otherwise H-saturated Si(001)(2×1) containing SB steps without rebonding, reaction Si2H6(g) → SiH3* + SiH3* (dissociative adsorption) at two neighbouring atoms of a step's edge (bare Si and bare Si), 4.73 nm² cell by RPBE//r2SCAN+rVV10 (remark: not checked against measurements) → adsorption energy before reaction (negative if bound) 0.44 eV, reaction energy (from the separated reactants to the product) -1.45 eV
F-terminated α-cristobalite SiO$_2$(101) (4.9 F nm⁻²), etch step (*O)2SiF2 + COF2(g) → (*O)SiF3 + *OCOF (COF2 breaking the Si-O back bond; once the site has reacted with 1 HF), 1.63 nm² cell by RPBE//r2SCAN+rVV10 (remark: not checked against measurements) → adsorption energy before reaction (negative if bound) 0.21 eV, reaction energy (from the separated reactants to the product) 0.71 eV, reaction energy (from the separated reactants to the product, at the best site found) 0.31 eV